Task: estimate the PBE result for the neutral In vacancy in zinc blende InAs [F-43m] (supercell size: 32 atoms) (remark: doubtful).
Answer: net spin moment of the cell 0.000 μB and largest spin moment on one atom 0.000 μB

Task: estimate the r2SCAN result for a neutral N interstitial in ordered Ga0.5Al0.5N [R-3m] (supercell size: 32 atoms).
Answer: net spin moment of the cell 1 μB and largest spin moment on one atom 0.199 μB

Q: What does r2SCAN+rVV10 give for a neutral vacancy (site 2 of 2) in hexagonal graphite (C) (biaxial ε∥ = +3% on (0001), 48 atoms/cell) (remark: doubtful: the moment doesn't fit the electron count, so bands are partly filled on this k-mesh)?
A: The net spin moment of the cell is 2.232 μB and the largest spin moment on one atom is 0.276 μB.

Q: What does PBEsol give for a Co substitutional on Si in zinc blende Si0.5Ge0.5 (1 in every 16 substituted)?
A: The net spin moment of the cell is 1 μB and the largest spin moment on one atom is 0.661 μB.

Q: What does LDA give for a vanadium substitutional on Ge in ZnGeN2 [R3m] (1 in every 7 substituted) (remark: doubtful: the k-mesh, or the interpolation on it, may be too coarse)?
A: The net spin moment of the cell is 0.926 μB and the largest spin moment on one atom is 0.946 μB.

Task: estimate the PBEsol result for an Al substitutional on Si in willemite-II Si3N4 (1 in every 12 substituted).
Answer: net spin moment of the cell 1 μB and largest spin moment on one atom 0.064 μB

Q: What does PBE give for the neutral La vacancy in hexagonal La2O3 (biaxial ε∥ = +1.5% on (0001), 30 atoms/cell)?
A: The net spin moment of the cell is 2.996 μB and the largest spin moment on one atom is 0.263 μB.

Q: What does r2SCAN give for the neutral As vacancy (site 2 of 3) in ordered AlP0.5As0.5 [P3m1] (supercell size: 48 atoms) (remark: doubtful: the moment doesn't fit the electron count, so bands are partly filled on this k-mesh)?
A: The net spin moment of the cell is 0.778 μB and the largest spin moment on one atom is 0.060 μB.

Q: What does LDA give for the neutral Ti vacancy in ordered Hf0.5Ti0.5O2 [P21] (supercell size: 24 atoms)?
A: The net spin moment of the cell is 4 μB and the largest spin moment on one atom is 0.908 μB.

Q: What does PBEsol give for a N substitutional on O (next to 3 Cd and 1 Sn) in CdSnO3 (cadmium tin oxide) [C2/m] (dopant: N, 5.56%)?
A: The net spin moment of the cell is 1 μB.

Task: estimate the r2SCAN+rVV10 result for a Sb substitutional on Si (4-fold site) in Si3Se2O4 [C2] (1 in every 9 substituted) (remark: doubtful).
Answer: net spin moment of the cell 0.333 μB and largest spin moment on one atom 0.092 μB

Q: What does RPBE give for As substituting for S (next to 3 Cd and 1 Zn) in Cd2ZnS2Se [P3m1] (12.5% As) (remark: doubtful: the moment doesn't fit the electron count, so bands are partly filled on this k-mesh)?
A: The net spin moment of the cell is 0.778 μB and the largest spin moment on one atom is 0.406 μB.